With DFT-PBEsol, we obtain for VPO5 (space group P4/nmm) (started as P4/nmm) a ΔE_f of -2.31 eV per atom. In the lab, VPO5 (phase not stated) shows a formation enthalpy of -1658.5 kJ/mol (298 K).

With DFT (LDA), we obtain for K3OsS4 (space group I4/mmm) (remark: doubtful: it includes the strain energy of another functional's geometry) a ΔE_f of -0.76 eV per atom.

With DFT-PBEsol, we obtain for CsTcCl6 (space group R-3m) a ΔE_f of -1.02 eV per atom.

With DFT-PBEsol, we obtain for monoclinic Ti2HfSi3 (space group No. 15) a ΔE_f of -0.85 eV per atom.

With MS-PBEl, we obtain for Heusler GaIr2Mn a ΔE_f of -0.42 eV per atom.

Calculations on trigonal Ga2Ir3Ti5 (space group No. 156) with rev-vdW-DF2 (remark: doubtful: it includes the strain energy of another functional's geometry) yield a ΔE_f of -0.35 eV per atom.

With WC, we obtain for tetragonal Ag5TaMg4 (space group No. 123) a ΔE_f of -0.11 eV per atom.

With DFT (LDA), we obtain for orthorhombic In2IrSr (space group No. 63) (remark: doubtful: it includes the strain energy of another functional's geometry) a ΔE_f of -0.43 eV per atom.

With TPSS, we obtain for tetragonal Cu6MnCr (space group No. 123) (remark: not the ground state; doubtful: it includes the strain energy of another functional's geometry) a ΔE_f of 0.19 eV per atom.

Calculations on rhombohedral CuFeO3 (space group No. 148) with DFT-r2SCAN (remark: doubtful: it includes the strain energy of another functional's geometry) yield a ΔE_f of -1.05 eV per atom.

Calculations on monoclinic Zn4S2SeTe (space group No. 6) with DFT (LDA) (remark: doubtful: it includes the strain energy of another functional's geometry) yield a ΔE_f of -0.58 eV per atom.

Calculations on monoclinic AlScLa2O6 (space group No. 12) with vdW-DF2 yield a ΔE_f of -3.80 eV per atom.